Computed values

- Si–O bond cleavage in SiO* to form Si* and O* on Si-terminated PtSi(011) (axis convention b < a < c): harmonic transition-state theory on RPBE//rev-vdW-DF2 (remark: the surface itself rearranges) 300 °C reverse rate constant per site at unit coverages, log10(k/s⁻¹) 10.9
- BF₃* → BF₂* + F* on Rh(111): harmonic transition-state theory on RPBE//rev-vdW-DF2 300 °C reverse rate constant per site at unit coverages, log10(k/s⁻¹) 10.6, base-10 logarithm of the reactive sticking coefficient at 300 °C -16.2